Calculated properties

With RPBE//rev-vdW-DF2, we obtain for the reaction Si2H6* → SiH3SiH2* + H* on Si-terminated C49-TiSi2(021) (axes a < c < b) a TS energy vs. gas-phase reactant of 0.51 eV. Calculations on the reaction Ru(cymene)(tmm)* → Ru(cyclo[C(C(CH3)2)CHCHC(CH3)CHCH])(tmm)* + H* on Ru(0001) precovered with 5.0 H per nm² (1.59 nm² cell, cymene: p-cymene, tmm: trimethylenemethane) with r2SCAN+rVV10//rev-vdW-DF2 (remark: the same calculation in rev-vdW-DF2 missed its lab check on clean surfaces' barriers; the search may have missed a lower arrangement of the layer; any barrier to entering the layer is left out) yield a TS energy vs. gas-phase reactant of -1.95 eV. With optB88-vdW//rev-vdW-DF2, we obtain for the reaction Cu(acac)2* → Cu(acac)* + acac* on Al-terminated θ-CuAl2(001) precovered with 2.7 C2H5 per nm² (1.83 nm² cell, acac: acetylacetonate) (remark: the same calculation in rev-vdW-DF2 missed its lab check on clean surfaces' barriers; the saddle has no imaginary mode on a rigid slab; the surface itself rearranges) a TS energy vs. gas-phase reactant of -4.58 eV. With r2SCAN+rVV10//rev-vdW-DF2, we obtain for the reaction Rh(acac)(cod)* → Rh(CH3C(O)CHC(CH2)O)(cod)* + H* on Rh(111) precovered with 3.8 NH per nm² (1.57 nm² cell, acac: acetylacetonate, cod: 1,5-cyclooctadiene) (remark: the same calculation in rev-vdW-DF2 missed its lab check on clean surfaces' barriers; the barrier may be too high, as the path starts above the reactants' lowest state; any barrier to entering the layer is left out; the slab's lower magnetic state isn't used) a TS energy vs. gas-phase reactant of -1.92 eV. With RPBE//rev-vdW-DF2, we obtain for N2O* dissociation to N2* + O* at the (111) surface of iridium a TS energy vs. gas-phase reactant of 0.29 eV. Calculations on the dissociation of adsorbed N2 into 2 N adatoms on Mo(110) with NH preadsorbed at 7.1 nm⁻² (1.12 nm² cell) with rev-vdW-DF2 (remark: this method missed its lab check on clean surfaces' barriers; the layer has a lower arrangement that the search missed; the layer rearranges into a higher form than its reference, and a lower one may exist; the search may have missed a lower arrangement of the layer; any barrier to entering the layer is left out) yield a TS energy vs. gas-phase reactant of -0.45 eV. Calculations on Al(Me-amd)(CH3)2* → Al(Me-amd)(CH3)* + CH3* on the Al/Sc-terminated Al3Sc(111) surface (Me-amd: N,N'-dimethylacetamidinate) with RPBE//rev-vdW-DF2 yield a TS energy vs. gas-phase reactant of 0.85 eV. Calculations on the elementary step WO2I2* + * → WO2I* + I* on tetragonal WSi2(112) with Si termination with r2SCAN+rVV10//rev-vdW-DF2 (remark: the same calculation in rev-vdW-DF2 missed its lab check; the saddle is mainly another motion than the bond's breaking) yield a TS energy vs. gas-phase reactant of -3.48 eV. With r2SCAN+rVV10//rev-vdW-DF2, we obtain for MoF6* → MoF5* + F* on Si-terminated tetragonal MoSi2(112) with 16.9 preadsorbed Si atoms/nm² (1.24 nm² cell) (remark: the same calculation in rev-vdW-DF2 missed its lab check on clean surfaces' barriers; the layer has a lower arrangement that the search missed; the surface itself rearranges; counts from the reactant's rearranged layer; only an estimate, as no saddle converged; further bonds break past the saddle) a TS energy vs. gas-phase reactant of -2.81 eV. Calculations on the reaction Al(CH3CH(CH2)CH3)I2* → Al(CH3CH(CH2)CH3)I* + I* on Al-terminated Al3Ti(110) with optB88-vdW//rev-vdW-DF2 (remark: the same calculation in rev-vdW-DF2 missed its lab check) yield a TS energy vs. gas-phase reactant of -2.10 eV. With optB88-vdW//rev-vdW-DF2, we obtain for the surface reaction SiI4* → SiI3* + I* on the Si-terminated IrSi(011) surface (axes b < a < c) (remark: the same calculation in rev-vdW-DF2 missed its lab check; it probably has a faster way to split; an earlier saddle may be higher; a reactant or product has no intact minimum) a TS energy vs. gas-phase reactant of -1.45 eV. Calculations on the reaction HI* → H* + I* on Al/Ni-terminated NiAl(110) precovered with 10.7 O per nm² (0.94 nm² cell) with rev-vdW-DF2 (remark: this method missed its lab check on clean surfaces' barriers; the surface itself rearranges; any barrier to entering the layer is left out; the saddle is mainly another motion than the bond's breaking) yield a TS energy vs. gas-phase reactant of -0.17 eV.